Relaxed structures from a DFT study of Al(CH3)3F adsorbed on W(110)

They can include metastable forms and reference structures, such as a clean host or a free molecule. Learned potentials proposed many of the starting structures, and made any amorphous part.

A slab (AlC3FH9W64), relaxed in rev-vdW-DF2 with the first 32 atoms held:
78
Lattice="10.9878 0 0 -3.6626 10.3594 0 0 0 25" pbc="T T F"
W 0 0 6
W 2.747 0 6
W 5.494 0 6
W 8.241 0 6
W -0.916 2.59 6
W 1.831 2.59 6
W 4.578 2.59 6
W 7.325 2.59 6
W -1.831 5.18 6
W 0.916 5.18 6
W 3.663 5.18 6
W 6.41 5.18 6
W -2.747 7.769 6
W 0 7.769 6
W 2.747 7.769 6
W 5.494 7.769 6
W 0.916 1.295 8.243
W 3.663 1.295 8.243
W 6.41 1.295 8.243
W 9.156 1.295 8.243
W 0 3.885 8.243
W 2.747 3.885 8.243
W 5.494 3.885 8.243
W 8.241 3.885 8.243
W -0.916 6.475 8.243
W 1.831 6.475 8.243
W 4.578 6.475 8.243
W 7.325 6.475 8.243
W -1.831 9.064 8.243
W 0.916 9.064 8.243
W 3.663 9.064 8.243
W 6.41 9.064 8.243
W 2.728 0.009 10.487
W 5.478 0.004 10.487
W 8.219 0.001 10.477
W 10.975 0.01 10.493
W -0.914 2.59 10.496
W 1.847 2.58 10.484
W 4.589 2.582 10.495
W 7.346 2.579 10.504
W 0.916 5.182 10.487
W 3.663 5.181 10.481
W 6.417 5.17 10.498
W 9.154 5.183 10.482
W -2.746 7.771 10.481
W 0 7.768 10.49
W 2.748 7.766 10.483
W 5.497 7.766 10.485
W 0.022 3.93 12.609
W 2.751 3.906 12.642
W 5.482 3.917 12.631
W -0.917 6.496 12.648
W 0.915 9.044 12.626
W 6.402 9.023 12.63
W -1.84 9.058 12.647
W 3.654 9.06 12.638
W 0.904 1.273 12.708
W 3.664 1.317 12.709
W 9.172 1.276 12.737
W 8.259 3.923 12.723
W 1.845 6.477 12.661
W 4.573 6.476 12.662
W 7.329 6.49 12.65
W 6.382 1.278 12.757
H 0.634 1.202 14.693
H 3.921 1.285 14.703
C 10.459 1.321 14.676
C 5.068 1.493 14.665
Al 7.864 2.07 14.965
F 8.17 3.83 14.967
H 5.105 2.44 15.232
H 10.208 0.449 15.305
H 5.41 0.677 15.325
H -0.62 2.234 15.295
C 7.72 1.467 16.82
H 7.601 0.374 16.883
H 6.857 1.929 17.325
H 8.618 1.746 17.392
